{"formula": "Ca2AgSi3", "sg": "Fmmm", "case": "r2SCAN structure, axes a < b < c", "xc": "LAK", "Fermi velocity averaged over the Fermi surface [×10⁵ m/s]": 5.14}
{"formula": "Pd₅Ba₂Ge₄", "sg": "Cmce, No. 64", "case": "relaxed using the r2SCAN functional, c the shortest axis and b the longest", "xc": "DFT (PBEsol)", "Fermi velocity averaged over the Fermi surface [×10⁵ m/s]": 3.94}
{"formula": "InAuY", "sg": "P6̄2m, No. 189", "case": "at the r2SCAN equilibrium geometry", "xc": "r2SCAN meta-GGA", "Fermi velocity averaged over the Fermi surface [×10⁵ m/s]": 5.99}
{"formula": "RuTaP", "sg": "Pnma, No. 62", "case": "r2SCAN-optimized geometry with lattice parameters b < a < c", "xc": "r2SCAN meta-GGA", "Fermi velocity averaged over the Fermi surface [×10⁵ m/s]": 3.51}
{"formula": "Sn₂Y", "sg": "Cmcm, No. 63", "case": "relaxed using the r2SCAN functional, c the shortest axis and b the longest", "xc": "r²SCAN + SOC", "Fermi velocity averaged over the Fermi surface [×10⁵ m/s]": 8.21}
{"formula": "Rh₃HfB", "sg": "Pm3̄m, No. 221", "case": "at the r2SCAN equilibrium geometry", "xc": "HSE06 hybrid DFT", "remark": "its Fermi surface is small, so slight doping could change this greatly; it has a gap, or nearly one, in some functional, so may be no metal", "Fermi velocity averaged over the Fermi surface [×10⁵ m/s]": 4.31}
{"formula": "Rh₂Si", "sg": "Pnma, No. 62", "case": "r2SCAN-optimized geometry with lattice parameters b < a < c", "xc": "LAK", "Fermi velocity averaged over the Fermi surface [×10⁵ m/s]": 2.82}
{"formula": "ThCr2Si2-type Ir₂YSi₂", "case": "at the r2SCAN equilibrium geometry", "xc": "HSE06 hybrid DFT", "Fermi velocity averaged over the Fermi surface [×10⁵ m/s]": 8.33}
{"formula": "Ag₂Ba", "sg": "P6/mmm, No. 191", "case": "at the r2SCAN equilibrium geometry", "xc": "r2SCAN meta-GGA", "Fermi velocity averaged over the Fermi surface [×10⁵ m/s]": 7.67}
{"formula": "RhLaSi₃", "sg": "I4mm, No. 107", "case": "at the r2SCAN equilibrium geometry", "xc": "HSE06 hybrid DFT", "Fermi velocity averaged over the Fermi surface [×10⁵ m/s]": 7.31}
{"formula": "Re₂Lu", "sg": "P6₃/mmc, No. 194", "case": "at the r2SCAN equilibrium geometry", "xc": "DFT (PBEsol)", "Fermi velocity averaged over the Fermi surface [×10⁵ m/s]": 4.28}
{"formula": "BaPdSn3", "sg": "I4mm", "case": "r2SCAN structure", "xc": "r2SCAN meta-GGA", "Fermi velocity averaged over the Fermi surface [×10⁵ m/s]": 8.41}
{"formula": "RuTaSi", "sg": "Ima2, No. 46", "case": "relaxed using the r2SCAN functional, c the shortest axis and b the longest", "xc": "r2SCAN meta-GGA", "Fermi velocity averaged over the Fermi surface [×10⁵ m/s]": 2.15}
{"formula": "3R-Nb₂CS₂", "case": "at the r2SCAN equilibrium geometry", "xc": "r²SCAN + SOC", "remark": "without dispersion, so weakly bound layers or chains may lie too far apart", "Fermi velocity averaged over the Fermi surface [×10⁵ m/s]": 5.90}
{"formula": "LaPdO3", "sg": "Pnma", "case": "r2SCAN structure, axes c < a < b", "xc": "r²SCAN + SOC", "Fermi velocity averaged over the Fermi surface [×10⁵ m/s]": 4.23}
{"formula": "T′-La2PdO4", "sg": "I4/mmm", "case": "r2SCAN structure", "xc": "LAK", "remark": "it has a gap, or nearly one, in some functional, so may be no metal", "Fermi velocity averaged over the Fermi surface [×10⁵ m/s]": 3.95}
{"formula": "IrTiSi", "sg": "Pnma, No. 62", "case": "r2SCAN-optimized geometry with lattice parameters b < a < c", "xc": "r2SCAN meta-GGA", "Fermi velocity averaged over the Fermi surface [×10⁵ m/s]": 2.25}
{"formula": "L12 Ni3Sn", "sg": "Pm-3m", "case": "r2SCAN structure", "xc": "LAK", "Fermi velocity averaged over the Fermi surface [×10⁵ m/s]": 1.86}
{"formula": "Hg₂Pt", "sg": "P4/mmm, No. 123", "case": "at the r2SCAN equilibrium geometry", "xc": "r2SCAN meta-GGA", "remark": "the lattice has imaginary phonons at 295 K in one or more functionals", "Fermi velocity averaged over the Fermi surface [×10⁵ m/s]": 11.5}
{"formula": "ZnCaSi", "sg": "P6₃/mmc, No. 194", "case": "at the r2SCAN equilibrium geometry", "xc": "DFT (PBEsol)", "Fermi velocity averaged over the Fermi surface [×10⁵ m/s]": 4.59}
{"formula": "BaCuBi", "sg": "P63/mmc", "case": "r2SCAN structure", "xc": "r²SCAN + SOC", "remark": "without dispersion, so weakly bound layers or chains may lie too far apart; its Fermi surface is small, so slight doping could change this greatly; it has a gap, or nearly one, in some functional, so may be no metal", "Fermi velocity averaged over the Fermi surface [×10⁵ m/s]": 3.60}
{"formula": "Li2PtH2", "sg": "Immm", "case": "r2SCAN structure, axes a < b < c", "xc": "LAK", "Fermi velocity averaged over the Fermi surface [×10⁵ m/s]": 11.1}
{"formula": "hexagonal Laves phase Os₂Sc", "case": "at the r2SCAN equilibrium geometry", "xc": "HSE06 hybrid DFT", "Fermi velocity averaged over the Fermi surface [×10⁵ m/s]": 4.02}
{"formula": "γ2′-CdAu", "case": "r2SCAN-optimized geometry with lattice parameters b < a < c", "xc": "r2SCAN meta-GGA", "Fermi velocity averaged over the Fermi surface [×10⁵ m/s]": 15.1}
{"formula": "PtLuGe", "sg": "Pnma, No. 62", "case": "r2SCAN-optimized geometry with lattice parameters b < a < c", "xc": "LAK", "Fermi velocity averaged over the Fermi surface [×10⁵ m/s]": 6.60}
{"formula": "Sn₂Zn₂Ba", "sg": "P4/nmm, No. 129", "case": "at the r2SCAN equilibrium geometry", "xc": "LAK", "Fermi velocity averaged over the Fermi surface [×10⁵ m/s]": 10.6}
{"formula": "Rh2Ga9", "sg": "Pc", "case": "r2SCAN structure, axes b < a < c", "xc": "LAK", "Fermi velocity averaged over the Fermi surface [×10⁵ m/s]": 5.61}
{"formula": "B19 RhMo", "case": "r2SCAN-optimized geometry with lattice parameters b < a < c", "xc": "r2SCAN meta-GGA", "remark": "the lattice has imaginary phonons at 295 K in one or more functionals", "Fermi velocity averaged over the Fermi surface [×10⁵ m/s]": 6.36}
{"formula": "V₂GeC", "sg": "P6₃/mmc, No. 194", "case": "at the r2SCAN equilibrium geometry", "xc": "HSE06 hybrid DFT", "Fermi velocity averaged over the Fermi surface [×10⁵ m/s]": 4.87}
{"formula": "Zr₅Sb₃Se", "sg": "P6₃/mcm, No. 193", "case": "at the r2SCAN equilibrium geometry", "xc": "HSE06 hybrid DFT", "Fermi velocity averaged over the Fermi surface [×10⁵ m/s]": 4.37}
{"formula": "Sn₂Al₂Sr₃", "sg": "Immm, No. 71", "case": "r2SCAN-relaxed structure, a < b < c", "xc": "r2SCAN meta-GGA", "Fermi velocity averaged over the Fermi surface [×10⁵ m/s]": 5.03}
{"formula": "Ga₃Ta₅", "sg": "I4/mcm, No. 140", "case": "at the r2SCAN equilibrium geometry", "xc": "HSE06 hybrid DFT", "Fermi velocity averaged over the Fermi surface [×10⁵ m/s]": 3.87}